{"formula": "Mg4MnSe5", "sg": "I-4", "xc": "r2SCAN+rVV10", "volume [Å^3/atom]": 25.8}
{"formula": "Al2GaN3", "sg": "Cm", "xc": "a calculation of effective masses (r2SCAN on HSE06's structure, without spin-orbit coupling)", "absolute CBM offset between spin channels [eV]": 0.00, "energy separation to the next conduction band at the CBM [eV]": 1.90, "smallest energy separation to the next band among states near the valence band maximum [eV]": 0.00, "hole effective mass in the lightest direction [m_e]": 1.49, "maximum eigenvalue of the hole effective-mass tensor [m_e]": 3.04, "energy separation between the VBM and the opposite-spin valence band edge [eV]": 0.00}
{"formula": "As2CoZr6", "sg": "P-62m", "xc": "r2SCAN", "shear elastic modulus [GPa]": 72, "E [GPa]": 183}
{"formula": "C3SiZr4", "sg": "P6_3/mmc", "xc": "r2SCAN", "photon-energy span of the hyperbolic band [eV]": 0.00, "chroma C*": 3, "CIE 1976 lightness (L*)": 75.4, "a* (CIE 1976 L*a*b*)": 1, "b*": 3, "smallest principal value of ħω_p [eV]": 4.00}
{"formula": "3R-CNb2S2", "xc": "r2SCAN, intrinsic part, bands filled at 300 K", "SHC for spin along the spin-current direction (r2SCAN) [ħ/e S/cm]": 21, "spin-Hall conductivity (SHC) at the r²SCAN level [ħ/e S/cm]": -51}
{"formula": "GaNO2Zn2", "sg": "P6_3mc", "case": "temperature: 300", "xc": "HSE06", "maximum directional lattice thermal conductivity κ_lat at T = 300 K (BTE with HSE06 force constants) [W/m·K]": 58.48, "orientation-averaged phonon thermal conductivity at 300 K excluding phonon-isotope scattering (BTE with the HSE06 hybrid functional) [W/m·K]": 57.38, "four-phonon scattering fraction for heat-carrying phonons at 300 K (BTE, HSE06) [%]": 8.0, "HSE06 BTE mean free path Λ50 at 50% thermal conductivity accumulation at 300 K [nm]": 275.7, "κL along a at 300 K (HSE06, BTE) [W/m·K]": 58.48, "κL along b at 300 K (BTE, HSE06) [W/m·K]": 58.48}
{"formula": "Ga4Te", "sg": "I4/m", "case": "(211) surface", "xc": "PBEsol", "surface energy γ [J m-2]": 0.23}
{"formula": "Ba3Hf2O7", "sg": "I4/mmm", "xc": "HSE06", "calculated minimum vertical gap between the valence and conduction bands [eV]": 5.29}